{"formula": "scandium americium oxide ScAm3O6", "sg": "No. 148", "xc": "DFT (r2SCAN)", "O 2p orbital occupancy per atom": 4.8, "occupied O 2p band center relative to the valence band maximum [eV]": -4.12}
{"formula": "Cu3AsSe2S2", "sg": "No. 42", "xc": "DFT (r2SCAN)", "Cu 3d orbital occupancy per atom": 9.7, "mean energy of the filled copper 3d states measured from the Fermi level [eV]": -2.42, "As 4s orbital occupancy per atom": 1.6, "mean energy of the filled arsenic 4s states measured from the Fermi level [eV]": -12.69, "As 4p orbital occupancy per atom": 2.8, "Se 4p orbital occupancy per atom": 4.6}
{"formula": "Na2SbB3O8", "sg": "P21/c", "xc": "DFT (r2SCAN)", "Sb 5s orbital occupancy per atom": 0.7, "occupied Sb 5s band center relative to the valence band maximum [eV]": -8.63, "Sb 5p orbital occupancy per atom": 1.1, "occupied Sb 5p band center relative to the valence band maximum [eV]": -5.31, "B 2p orbital occupancy per atom": 1.1, "occupied B 2p band center relative to the valence band maximum [eV]": -4.73}
{"formula": "Ta3CSb", "sg": "No. 63", "xc": "DFT (r2SCAN)", "Sb 5p orbital occupancy per atom": 3.5, "mean energy of the filled antimony 5p states measured from the Fermi level [eV]": -4.72}
{"formula": "C10H13NO5", "sg": "No. 2", "xc": "r2SCAN+rVV10", "C 2p orbital occupancy per atom": 2.7, "occupied C 2p band center relative to the valence band maximum [eV]": -4.75, "H 1s orbital occupancy per atom": 0.5, "occupied H 1s band center relative to the valence band maximum [eV]": -6.01, "O 2p orbital occupancy per atom": 4.9, "occupied O 2p band center relative to the valence band maximum [eV]": -3.13}
{"formula": "Y3Mn2Co7 intermetallic", "sg": "No. 166", "xc": "DFT (r2SCAN)", "Y 4d orbital occupancy per atom": 2.3, "mean energy of the filled yttrium 4d states measured from the Fermi level [eV]": -2.38, "Mn 3d orbital occupancy per atom": 5.7, "mean energy of the filled manganese 3d states measured from the Fermi level [eV]": -2.34, "Co 3d orbital occupancy per atom": 7.8, "mean energy of the filled cobalt 3d states measured from the Fermi level [eV]": -2.30}
{"formula": "Zn2Ir2Co2TaHf", "sg": "No. 115", "xc": "DFT (r2SCAN)", "Hf 5d orbital occupancy per atom": 3.3, "mean energy of the filled hafnium 5d states measured from the Fermi level [eV]": -2.93, "Ta 5d orbital occupancy per atom": 4.1, "mean energy of the filled tantalum 5d states measured from the Fermi level [eV]": -3.21, "Co 3d orbital occupancy per atom": 7.9, "mean energy of the filled cobalt 3d states measured from the Fermi level [eV]": -1.97}
{"formula": "ScRuGa5 intermetallic", "sg": "No. 123", "xc": "DFT (r2SCAN)", "Ga 4p orbital occupancy per atom": 2.0, "mean energy of the filled gallium 4p states measured from the Fermi level [eV]": -3.79}
{"formula": "cobalt gallium chromium oxide CoGaCrO4", "sg": "No. 91", "xc": "r2SCAN+U", "Co 3d orbital occupancy per atom": 7.2, "occupied Co 3d band center relative to the valence band maximum [eV]": -2.56, "Ga 4s orbital occupancy per atom": 0.5, "occupied Ga 4s band center relative to the valence band maximum [eV]": -6.74, "Ga 4p orbital occupancy per atom": 0.8, "occupied Ga 4p band center relative to the valence band maximum [eV]": -4.79}
{"formula": "terbium cobalt germanide Tb3Co2Ge3", "sg": "No. 63", "xc": "DFT (r2SCAN)", "Tb 5d orbital occupancy per atom": 2.2, "mean energy of the filled terbium 5d states measured from the Fermi level [eV]": -2.35, "Co 3d orbital occupancy per atom": 7.8, "mean energy of the filled cobalt 3d states measured from the Fermi level [eV]": -1.92, "Ge 4s orbital occupancy per atom": 1.4, "mean energy of the filled germanium 4s states measured from the Fermi level [eV]": -8.82}
{"formula": "C14H10BrN3O3S", "sg": "No. 2", "xc": "r2SCAN+rVV10", "N 2p orbital occupancy per atom": 3.0, "occupied N 2p band center relative to the valence band maximum [eV]": -6.91, "S 3p orbital occupancy per atom": 4.4, "occupied S 3p band center relative to the valence band maximum [eV]": -1.40, "Br 4p orbital occupancy per atom": 5.0, "occupied Br 4p band center relative to the valence band maximum [eV]": -2.46}
{"formula": "FeAl6Si2", "sg": "P-62m", "xc": "DFT (r2SCAN)", "Fe 3d orbital occupancy per atom": 7.2, "mean energy of the filled iron 3d states measured from the Fermi level [eV]": -1.97, "Al 3p orbital occupancy per atom": 2.0, "mean energy of the filled aluminum 3p states measured from the Fermi level [eV]": -4.75, "Si 3p orbital occupancy per atom": 3.1, "mean energy of the filled silicon 3p states measured from the Fermi level [eV]": -3.79}
{"formula": "Ba2Nb3WO12", "sg": "R-3m", "xc": "r2SCAN+U", "O 2p orbital occupancy per atom": 4.9, "occupied O 2p band center relative to the valence band maximum [eV]": -4.10}
{"formula": "calcium scandium gallium oxide CaSc2GaO", "sg": "No. 123", "xc": "DFT (r2SCAN)", "O 2p orbital occupancy per atom": 5.1, "mean energy of the filled oxygen 2p states measured from the Fermi level [eV]": -6.72}
{"formula": "MoP2O8", "sg": "No. 18", "xc": "r2SCAN+rVV10", "Mo 4d orbital occupancy per atom": 3.4, "occupied Mo 4d band center relative to the valence band maximum [eV]": -3.40, "P 3p orbital occupancy per atom": 1.1, "occupied P 3p band center relative to the valence band maximum [eV]": -6.19, "O 2p orbital occupancy per atom": 4.8, "occupied O 2p band center relative to the valence band maximum [eV]": -2.91}
{"formula": "titanium tin oxide Ti4SnO10", "sg": "No. 2", "xc": "DFT (r2SCAN)", "O 2p orbital occupancy per atom": 4.9, "occupied O 2p band center relative to the valence band maximum [eV]": -2.75}
{"formula": "BaMgPd2In4 intermetallic", "sg": "No. 38", "xc": "DFT (r2SCAN)", "Ba 5p orbital occupancy per atom": 5.9, "mean energy of the filled barium 5p states measured from the Fermi level [eV]": -13.54, "Pd 4d orbital occupancy per atom": 9.4, "mean energy of the filled palladium 4d states measured from the Fermi level [eV]": -3.17, "In 5s orbital occupancy per atom": 1.2, "mean energy of the filled indium 5s states measured from the Fermi level [eV]": -5.56}
{"formula": "ScCu2In intermetallic", "sg": "No. 194", "xc": "DFT (r2SCAN)", "Sc 3d orbital occupancy per atom": 1.9, "mean energy of the filled scandium 3d states measured from the Fermi level [eV]": -1.97, "Cu 3d orbital occupancy per atom": 9.7, "mean energy of the filled copper 3d states measured from the Fermi level [eV]": -3.31, "In 5s orbital occupancy per atom": 1.3, "mean energy of the filled indium 5s states measured from the Fermi level [eV]": -6.17}
{"formula": "W2Sc2Si2C", "sg": "No. 12", "xc": "DFT (r2SCAN)", "C 2p orbital occupancy per atom": 3.3, "mean energy of the filled carbon 2p states measured from the Fermi level [eV]": -3.95}
{"formula": "C11H10CdN2O5", "sg": "No. 2", "xc": "r2SCAN+rVV10", "N 2p orbital occupancy per atom": 3.7, "occupied N 2p band center relative to the valence band maximum [eV]": -5.05, "H 1s orbital occupancy per atom": 0.6, "occupied H 1s band center relative to the valence band maximum [eV]": -6.41, "Cd 4d orbital occupancy per atom": 10, "occupied Cd 4d band center relative to the valence band maximum [eV]": -6.38}
{"formula": "Cr3Mn3Sb2O16", "sg": "No. 8", "xc": "r2SCAN+U", "Sb 5p orbital occupancy per atom": 1.0, "occupied Sb 5p band center relative to the valence band maximum [eV]": -5.70, "O 2p orbital occupancy per atom": 4.9, "occupied O 2p band center relative to the valence band maximum [eV]": -3.61}
{"formula": "palladium platinum sulfide PdPt4S8", "sg": "No. 166", "xc": "DFT (r2SCAN)", "Pd 4d orbital occupancy per atom": 9.1, "mean energy of the filled palladium 4d states measured from the Fermi level [eV]": -2.28, "Pt 5d orbital occupancy per atom": 8.3, "mean energy of the filled platinum 5d states measured from the Fermi level [eV]": -4.66, "S 3p orbital occupancy per atom": 4.4, "mean energy of the filled sulfur 3p states measured from the Fermi level [eV]": -4.44}
{"formula": "potassium copper indium selenide K2CuIn3Se6", "sg": "No. 15", "xc": "r2SCAN+rVV10", "K 3p orbital occupancy per atom": 6.0, "occupied K 3p band center relative to the valence band maximum [eV]": -13.97, "Cu 3d orbital occupancy per atom": 9.8, "occupied Cu 3d band center relative to the valence band maximum [eV]": -1.16, "In 5s orbital occupancy per atom": 1.0, "occupied In 5s band center relative to the valence band maximum [eV]": -6.31}
{"formula": "Cu2ZnSnS4", "sg": "P-42m", "xc": "DFT (r2SCAN)", "Sn 5p orbital occupancy per atom": 1.9, "S 3p orbital occupancy per atom": 4.9, "occupied S 3p band center relative to the valence band maximum [eV]": -4.21}
{"formula": "BiCoRhO6", "sg": "P312", "xc": "r2SCAN+U", "Rh 4d orbital occupancy per atom": 6.8, "mean energy of the filled rhodium 4d states measured from the Fermi level [eV]": -3.95, "O 2p orbital occupancy per atom": 4.8, "mean energy of the filled oxygen 2p states measured from the Fermi level [eV]": -3.74}
{"formula": "pyrochlore neodymium ruthenate", "xc": "DFT (r2SCAN)", "Nd 5d orbital occupancy per atom": 1.2, "occupied Nd 5d band center relative to the valence band maximum [eV]": -4.56, "Ru 4d orbital occupancy per atom": 5.9, "occupied Ru 4d band center relative to the valence band maximum [eV]": -3.50, "O 2p orbital occupancy per atom": 4.9, "occupied O 2p band center relative to the valence band maximum [eV]": -4.13}
{"formula": "Mg3Ag6Ga2 intermetallic", "sg": "No. 12", "xc": "DFT (r2SCAN)", "Ag 4d orbital occupancy per atom": 9.8, "mean energy of the filled silver 4d states measured from the Fermi level [eV]": -5.23, "Ga 4s orbital occupancy per atom": 1.5, "mean energy of the filled gallium 4s states measured from the Fermi level [eV]": -6.42, "Ga 4p orbital occupancy per atom": 3.0, "mean energy of the filled gallium 4p states measured from the Fermi level [eV]": -2.93}
{"formula": "yttrium cobalt aluminum germanide Y3CoAl3Ge2", "sg": "No. 189", "xc": "DFT (r2SCAN)", "Ge 4s orbital occupancy per atom": 1.3, "mean energy of the filled germanium 4s states measured from the Fermi level [eV]": -9.15, "Ge 4p orbital occupancy per atom": 3.1, "mean energy of the filled germanium 4p states measured from the Fermi level [eV]": -2.97}
{"formula": "Cs3La2DySe6", "sg": "C2/m", "xc": "r2SCAN+rVV10", "Se 4p orbital occupancy per atom": 4.9, "occupied Se 4p band center relative to the valence band maximum [eV]": -1.14}
{"formula": "IrSF", "sg": "No. 160", "xc": "r2SCAN+rVV10", "Ir 5d orbital occupancy per atom": 7.5, "occupied Ir 5d band center relative to the valence band maximum [eV]": -2.83, "S 3p orbital occupancy per atom": 4.0, "occupied S 3p band center relative to the valence band maximum [eV]": -4.94, "F 2p orbital occupancy per atom": 5.6, "occupied F 2p band center relative to the valence band maximum [eV]": -5.73}
{"formula": "MgTl2Cl3F", "sg": "No. 71", "xc": "r2SCAN+rVV10", "Tl 6s orbital occupancy per atom": 1.9, "occupied Tl 6s band center relative to the valence band maximum [eV]": -3.25, "Tl 6p orbital occupancy per atom": 0.6, "occupied Tl 6p band center relative to the valence band maximum [eV]": -2.86, "Cl 3p orbital occupancy per atom": 5.5, "occupied Cl 3p band center relative to the valence band maximum [eV]": -2.26}
{"formula": "iridium aluminum germanide IrAl4Ge", "sg": "No. 141", "xc": "DFT (r2SCAN)", "Ir 5d orbital occupancy per atom": 8.3, "mean energy of the filled iridium 5d states measured from the Fermi level [eV]": -3.47, "Al 3p orbital occupancy per atom": 1.9, "mean energy of the filled aluminum 3p states measured from the Fermi level [eV]": -4.10, "Ge 4s orbital occupancy per atom": 1.3, "mean energy of the filled germanium 4s states measured from the Fermi level [eV]": -8.97}